{"formula": "MoO2F2 + SiH2Cl2 → MoO2(SiHCl2)F + HF (silylation, gas phase)", "xc": "ωB97X-D3(BJ)", "activation entropy at 298 K and 1 bar (from separated reactants, singlet path) [J/(mol K)]": -152.7, "zero-point contribution to the activation enthalpy (from separated reactants, singlet path) [kJ/mol]": -4.2}
{"formula": "TiBr4 + HI → TiBr3I + HBr (gas-phase protonolysis)", "xc": "ωB97X-D3(BJ)", "activation entropy at 298 K and 1 bar (from separated reactants, singlet path) [J/(mol K)]": -123.2, "zero-point contribution to the activation enthalpy (from separated reactants, singlet path) [kJ/mol]": -3.7}
{"formula": "formation of Al(CH3)2 and H2 from AlH(CH3)2 and a free H atom via gas-phase abstraction", "xc": "ωB97X-D3(BJ)", "activation entropy at 298 K and 1 bar (from separated reactants, doublet path) [J/(mol K)]": -111.4, "zero-point contribution to the activation enthalpy (from separated reactants, doublet path) [kJ/mol]": 15.3}
{"formula": "gas-phase reaction MoCl5 + SiF(OSiH3)3 → MoCl4F + SiCl(OSiH3)3", "case": "second reactant: a molecular model of a fluoride; surface modeled: silica", "xc": "ωB97X-D3(BJ)", "activation entropy at 298 K and 1 bar (from separated reactants, doublet path) [J/(mol K)]": -209.2, "zero-point contribution to the activation enthalpy (from separated reactants, doublet path) [kJ/mol]": 2.2}